rev-vdW-DF2 predicts that the reaction AlH(iPr-amd)* → AlH* + iPr-amd* on Al/Cu-terminated θ-CuAl2(101) (iPr-amd: N,N'-diisopropylacetamidinate) has a r(Al···N) of the scissile bond in the transition structure of 2.88 angstrom, an imaginary frequency of the transition state (magnitude, rigid slab) of 68 cm-1, a net adsorbate charge at the transition state from Bader analysis of -0.45 e and a ΔZPE‡ (forward) of -0.03 eV.